[r2SCAN+rVV10] Cmm2 V₂MoO₈(010) covered by P6/mmm MgB₂(0001): minimum distance across the interface d_min = 1.94 Å, interface dipole (ID) = -2.41 eV
[r2SCAN+rVV10] P4₂/mnm MgF₂(110) covered by F-43m BN(110), lattice match 2: ideal work of separation (W_sep) = 0.484 J/m2, minimum distance across the interface d_min = 1.46 Å, interface dipole (ID) = 0.423 eV
[r2SCAN+rVV10] Fm-3m NaCl(100) covered by P-4m2 AlInP₂(001) [zincblende (100)]: ideal work of separation (W_sep) = 0.517 J/m2, minimum distance across the interface d_min = 2.98 Å, interface dipole (ID) = 1.22 eV
[r2SCAN+rVV10] Pm-3m PrMg(111) on Fm-3m Rh(111): ideal work of separation (W_sep) = 3.68 J/m2, minimum distance across the interface d_min = 2.71 Å, contact potential Vc = -2.83 eV
[r2SCAN+rVV10] Fm-3m Cu(110) covered by Fd-3m ZrMo₂(110), lattice match 3: ideal work of separation (W_sep) = 3.79 J/m2, minimum distance across the interface d_min = 2.48 Å, contact potential Vc = -0.573 eV
[r2SCAN] YGe/Ge(100) interface: interfacial energy = 0.641 J/m2
[r2SCAN+rVV10] bilayer with CdCl₂ on top of Bi₂Se₃: areal binding energy = 10.5 meV/Å^2, interlayer distance = 3.41 Å, interfacial dipole shift = -0.0652 eV
[r2SCAN+rVV10] P6₃mc BeO(0001)A covered by R3m MoS₂(0001): ideal work of separation (W_sep) = 0.397 J/m2, minimum distance across the interface d_min = 3.02 Å, interface dipole (ID) = -0.0431 eV
[r2SCAN+rVV10] Im-3m Na(110) on Pnnm Ti2Se(100): ideal work of separation (W_sep) = 1.00 J/m2, minimum distance across the interface d_min = 2.85 Å, contact potential Vc = -0.929 eV
[r2SCAN+rVV10] Im-3m Ta(110) on R-3m Sr3V2O8(0001) (remark: this method failed a lab check: work of separation): ideal work of separation (W_sep) = 1.07 J/m2
[r2SCAN+rVV10] P6₃/mmc C(0001) covered by P6/mmm BaAg₅(10-10): ideal work of separation (W_sep) = 0.594 J/m2, minimum distance across the interface d_min = 3.02 Å, contact potential Vc = -1.55 eV
[r2SCAN+rVV10] Pnma GdAlO₃(001) covered by Fm-3m PbSe(110): ideal work of separation (W_sep) = 0.627 J/m2, minimum distance across the interface d_min = 2.53 Å, interface dipole (ID) = -0.109 eV